DFT results

1. bare Cu(111) slab, surface Cu atom (bonded to 9 Cu, and to Ge of the adsorbate; level with the adsorbate-free surface's top heavy atom; one of 2 alike) beside reacted GeI4 (split into GeI (on Cu) and 3 × I (on Cu)), θ = 1.14 nm⁻²: RPBE ΔSCF on r²SCAN+rVV10 geometries (remark: its lab check passed, but had no case like this; other products may be lower) binding energy E_b of the copper 2p3/2 level with respect to the Fermi energy after calibration to one experimental line 932.98 eV, ΔBE(Cu 2p3/2) vs. the substrate peak 0.17 eV